| compound | case | method | remark | result |
|---|---|---|---|---|
| gaseous RhF(CO)2⁻ | doublet, anion of: dicarbonylfluororhodium | ωB97X-D3(BJ) | - | Rh-F distance 2.035 Å; shortest Rh-C distance (center to ligand) 1.823 Å; longest Rh-C distance (center to ligand) 1.840 Å; C-Rh-C angle 91 degrees; smallest C-Rh-F angle 123 degrees; largest C-Rh-F angle 146 degrees |
| reactant complex (RC) for the ligand-exchange reaction RhF6 + AlH(CH3)2 → RhHF5 + Al(CH3)2F in the gas phase | multiplicity = 4 | ωB97X-D3(BJ) | - | Rh-F distance (bond that the reaction breaks) 1.99 Å; Rh-F Mayer bond order (bond that the reaction breaks) 0.43; Al-H distance (bond that the reaction breaks) 1.58 Å; Al-H Mayer bond order (bond that the reaction breaks) 0.95; Rh-H distance (bond that the reaction forms) 3.87 Å; Rh-H Mayer bond order (bond that the reaction forms) 0.00 |
| product adduct in the gas-phase ligand-exchange reaction of RhF6 with AlH3 to give RhHF5 and AlH2F | multiplicity = 4 | ωB97X-D3(BJ) | - | Rh-F distance (bond that the reaction breaks) 3.97 Å; Rh-F Mayer bond order (bond that the reaction breaks) 0.00; Al-H distance (bond that the reaction breaks) 4.23 Å; Al-H Mayer bond order (bond that the reaction breaks) 0.00; Rh-H distance (bond that the reaction forms) 1.51 Å; Rh-H Mayer bond order (bond that the reaction forms) 0.88 |
| gaseous RhF(CO)2⁺ | doublet, cation of: dicarbonylfluororhodium | ωB97X-D3(BJ) | - | Rh-F distance 1.851 Å; shortest Rh-C distance (center to ligand) 1.899 Å; longest Rh-C distance (center to ligand) 1.994 Å; C-Rh-C angle 92 degrees; smallest C-Rh-F angle 96 degrees; largest C-Rh-F angle 173 degrees |
| gaseous RhF4⁻ | triplet, anion of: rhodium tetrafluoride | ωB97X-D3(BJ) | - | Rh-F distance (center to ligand) 1.895 Å; smallest F-Rh-F angle 89 degrees; largest F-Rh-F angle 180 degrees |
| reactant complex (RC) for the ligand-exchange reaction RhF6 + BH3 → RhHF5 + BH2F in the gas phase | multiplicity = 4 | ωB97X-D3(BJ) | - | Rh-F distance (bond that the reaction breaks) 2.14 Å; Rh-F Mayer bond order (bond that the reaction breaks) 0.26; B-H distance (bond that the reaction breaks) 1.28 Å; B-H Mayer bond order (bond that the reaction breaks) 0.67; Rh-H distance (bond that the reaction forms) 3.24 Å; Rh-H Mayer bond order (bond that the reaction forms) 0.00 |
| gaseous RhFCl⁺ | triplet, cation of: chlorofluororhodium | ωB97X-D3(BJ) | a ground state's spin is unsure | Rh-F distance 1.773 Å; Rh-Cl distance 2.105 Å; Cl-Rh-F angle 180 degrees |
| reactant complex (RC) for the ligand-exchange reaction RhF6 + SiH2Cl2 → RhHF5 + SiHCl2F in the gas phase | multiplicity = 4 | ωB97X-D3(BJ) | - | Rh-F distance (bond that the reaction breaks) 2.02 Å; Rh-F Mayer bond order (bond that the reaction breaks) 0.38; Si-H distance (bond that the reaction breaks) 1.46 Å; Si-H Mayer bond order (bond that the reaction breaks) 0.95; Rh-H distance (bond that the reaction forms) 3.39 Å; Rh-H Mayer bond order (bond that the reaction forms) 0.00 |
| gaseous RhF | - | PBE0-D3(BJ) | spin-orbit coupling is treated only roughly | Rh-F distance (centre to ligand) 1.936 Å; intrinsic atomic orbital charge on the central Rh 0.67 e; Bader charge on the central Rh 0.67 e |